First-principles data

HSE06-D3(BJ)//r2SCAN+rVV10 with a CCSD(T) cluster correction gives the etch step (*C)2(*CH)CH + HCl(g) → (*C)2CHCl + *CH2 (HCl breaking the C-C dimer bond) on dimer-reconstructed diamond(100)-(2×1) capped with one H per dimer atom (1.01 nm² cell) (remark: r2SCAN+rVV10 missed its lab check on barriers; a higher saddle may lie on the way; the saddle covers only a later part of the step) a reaction barrier measured from the adsorbed initial state of 2.46 eV, a ΔE‡ measured from the separated reactants of 2.30 eV and an overall forward barrier (maximum energy rise between any two states in reaction order) of 2.46 eV.
HSE06-D3(BJ)//r2SCAN+rVV10 predicts that the etch step H2O2(g) → H2O (near the surface, with no covalent bond to it) + O (on the site's own Si and its neighbour H), with the surface's Si-H (the named bond) parted (the first reaction of H2O2 near the Si-H end group's bond of (*Si)(*SiH)2SiH) on Si(110) surface with each topmost Si atom bonded to one H atom (1.25 nm² cell) (remark: r2SCAN+rVV10 missed its lab check on barriers; another bond may react more easily) has a reaction barrier measured from the adsorbed initial state of 1.20 eV, a ΔE‡ measured from the separated reactants of 1.02 eV, an energy barrier for the reverse reaction of 5.45 eV and an overall forward barrier (maximum energy rise between any two states in reaction order) of 1.20 eV.
HSE06-D3(BJ)//r2SCAN+rVV10 gives the reaction SiH2Cl* → SiH2* + Cl* (decomposition of an adsorbed fragment; the group's Cl moves to a surface Ge atom that is bonded to its site, and its Si atom bonds to a surface Ge atom that is bonded to its site) at neighbouring atoms of two dimers in one row (Ge-SiH2Cl and Ge-Cl) on otherwise clean Ge(001)-2×1 (2.56 nm² cell) (remark: r2SCAN+rVV10 missed its lab check on barriers; the reference surface relaxed to a lower form) a barrier height of 0.77 eV.
RPBE//r2SCAN+rVV10 predicts that the reaction O-Co(MeCp)* + H2O → O-Co(OH)* + MeCpH (co-reactant's ligand exchange; following O-H* + Co(MeCp)2 → O-Co(MeCp)* + MeCpH; the grafted Co is bonded to one O and one OH of the surface) on hydroxylated α-cristobalite SiO2(101) with 4.9 single silanols per nm² (1.63 nm² cell) (remark: r2SCAN+rVV10 missed its lab check on barriers; a higher saddle may lie on the way; a spin crossing wasn't calculated; the reference surface relaxed to a lower form) has an activation energy with respect to the adsorbed reactant of 1.37 eV, an apparent barrier referenced to separated reactants of 0.69 eV, a reverse activation energy from the adsorbed products of 0.68 eV and a maximum uphill energy along the full pathway through desorption, from any state to any later one of 1.37 eV.